## SnNb3S5Se3 in P3m1, No. 156
rMGGAC results
density of states within about 0.4 eV of the Fermi energy: 0.489 states/eV per atom

## PbMn4Sc4Si3 in I4mm, No. 107, spins alternating (110) planes
DFT (r2SCAN) results
density of states within about 0.4 eV of the Fermi energy: 0.777 states/eV per atom
max. atomic spin moment ms: 2.481 Bohr magnetons